Computed values

reaction Al(N(CH3)2)(Me-amd)* → Al(Me-amd)* + N(CH3)2* on Al-terminated RuAl(100), Me-amd: N,N'-dimethylacetamidinate by optB88-vdW//rev-vdW-DF2 (remark: this method puts whole depositions too far uphill) -> reaction energy (each species adsorbed separately) 0.31 eV
ligand dissociation step Ir(hfac)(CO)(a) → Ir(CO)(a) + hfac(a) at the (111) face of Ir, hfac: hexafluoroacetylacetonate by optB88-vdW//rev-vdW-DF2 (remark: this method puts whole depositions too far uphill) -> reaction energy (each species adsorbed separately) 0.35 eV
the reaction AlI* → Al* + I* on Mo(321) by optB88-vdW//rev-vdW-DF2 (remark: this method puts whole depositions too far uphill) -> reaction energy (each species adsorbed separately) -0.35 eV
SiCl2CH3* ⟶ SiClCH3* + Cl* at the Si-terminated (011) facet of PtSi (lattice constants b < a < c) by RPBE//rev-vdW-DF2 (remark: not checked against measurements) -> reaction energy (each species adsorbed separately) -0.05 eV
dissociation of adsorbed cyclo[C(CHC)CH(O)CHCHCHCH] into cyclo[C(CHC)CH(O)CHCCHCH]* and H* on Ru(10-11) by r2SCAN+rVV10//rev-vdW-DF2 (remark: not checked against measurements) -> reaction energy (each species adsorbed separately) -0.09 eV
*CH3C(CH2)CH3 → *CH3C(CH2)CH2 + *H over W(110) by r2SCAN+rVV10//rev-vdW-DF2 (remark: not checked against measurements) -> reaction energy (each species adsorbed separately) -1.12 eV
silicon (001)-2x1 passivated with chlorine except at the sites involved, reaction Br* + H* → HBr(g) (recombinative desorption) at the two atoms of one dimer (Si-Br and Si-H), A_cell = 2.36 nm² by RPBE//r2SCAN+rVV10 (remark: not checked against measurements) -> reaction energy (to the separated products) 2.39 eV, reaction energy (to the adsorbed products, before desorption) 2.25 eV, desorption energy of the gaseous product 0.14 eV
dissociation of adsorbed SiH2F2 into adsorbed SiHF2 and H on Ni/Si-terminated NiSi(010) (b < a < c setting) by rev-vdW-DF2 (remark: not checked against measurements) -> reaction energy (each species adsorbed separately) -0.48 eV
a-Si3N4 surface bearing 4.3 NH2 groups and 4.3 NH groups per nm², reaction N-H* + TiBr4 → N-TiBr3* + HBr, in-plane cell area 1.16 nm² by rev-vdW-DF2//r2SCAN+rVV10 (remark: not checked against measurements; its edge-sharing tetrahedra may be unusually reactive; one patch of a glass that a learned potential made; the slab has a lower form) -> reaction energy (from the separated reactants to the separated products) -0.25 eV
bare Cu(111), reaction [C4H4N]* + Hf(NMe2)4 → NMe2* + [C4H4N]Hf(NMe2)3* (Hf(NMe2)4 = tetrakis(dimethylamido)hafnium) at a full inhibitor layer of pyrrole (bound by pyrrole → C4H4N* + ½ H2; 4.0 per nm²), 1.48 nm² cell by r2SCAN+rVV10 (remark: not checked against measurements; a product has no bond to the surface, and might desorb) -> reaction energy (from the separated reactants to the adsorbed products) -0.27 eV
SrTiO3 with an amorphous structure, reaction Sr-O + H2O → Sr-OH + H-O of one molecule with one Sr-O bond, single typical site, bond length 2.59 Å, first shell of target Sr: 7 O, of leaving O: 1 Ti and 3 Sr, angles to the bond at O: 106°, 110°, 118° by r2SCAN+rVV10 (remark: this method missed its lab check on reaction energies; a learned potential made the glass; other bonds change too; the search is unsure in glasses with a metal; the attacked bond doesn't fully break) -> reaction energy (from the free gas and the empty glass, negative if favourable) -0.02 eV
amorphous SiO2 surface with an OH density of 4.1 nm⁻², reaction O-H* + Hf(OiPr)4 → O-Hf(OiPr)3* + iPrOH (Hf(OiPr)4 = tetraisopropoxohafnium) at a full inhibitor layer of acetic acid (bound by AcOH + OH* → C2H3O2* + H2O; 3.4 per nm²), in-plane cell area 1.45 nm² by HSE06-D3(BJ)//r2SCAN+rVV10 (remark: not checked against measurements; one patch of a glass that a learned potential made; the separated products may be too high; the slab has a lower form) -> reaction energy (from the separated reactants to the separated products) -0.66 eV